Calculated properties

formula, case, functional, remark, mean Br-Ga ICOHP (added Br bonded to 1 Ga) [eV], mean Br-Ga bond order ICOBI (added Br bonded to 1 Ga)
initially clean GaN(10-10) with 9.1 adsorbed HBr molecules per nm², "periodic surface cell, 0.99 nm² in area", r2SCAN+rVV10, "a rebuilt layer, which a real surface needn't reach; from a provisional projection", -6.52, 0.93